Simulation summary

We ran DFT-PBEsol on tetragonal Pu₂SOCl₂ in P-4m2, #115 and found that its maximum local spin moment is 4.644 μB.